Within DFT-PBE, Ge-IV(110) surface (slab thickness 7.5 Å, H-passivated) is found to have a distance between the slab's top and bottom atomic planes, not counting H of 7.120 angstrom and a minimum interatomic distance excluding H atoms of 2.431 angstrom.